{"formula": "a-SiO2 with 4.1 surface OH sites per nm²", "case": "band of the Si-O stretch of OH bonded to Si (mixed with the bend of OH bonded to Si; motion of the slab's own bonds; the higher in wavenumber of 2 such; one mode per cell) at the reacting site after the step O-H* + O-HfCl3* → (O)2HfCl2* + HCl (earlier: HfCl4 binds at O-H and loses Cl as HCl), supercell cross-section 1.5 nm²", "xc": "PBEsol", "remark": "one small patch, and a learned potential made the glass; the product may have lower forms", "bond length averaged over the stretching bonds [angstrom]": 1.608}
{"formula": "bare Si(001) slab with the (2×1) reconstruction", "case": "band of the symmetric B-H stretch of BH2 bonded to Si (one mode per cell) at the reacting site after the step BH3(g) → BH2* + H* (at the two atoms of one dimer (bare Si and bare Si)), supercell cross-section 2.4 nm²", "xc": "r2SCAN+rVV10", "remark": "the product may have lower forms", "bond length averaged over the stretching bonds [angstrom]": 1.194, "Cartesian harmonic force constant k coupling the two atoms along their bond [eV/Å²]": 22.2}
{"formula": "β-Si3N4(10-10) with NH2 and NH coverages of 4.5 and 4.5 nm⁻²", "case": "band of the antisymmetric N-H stretch of hydrogen-bonded NH2 bonded to Si (6 modes per cell), supercell cross-section 1.3 nm²", "xc": "r2SCAN+rVV10", "bond length averaged over the stretching bonds [angstrom]": 1.015, "Cartesian harmonic force constant k coupling the two atoms along their bond [eV/Å²]": 40.4}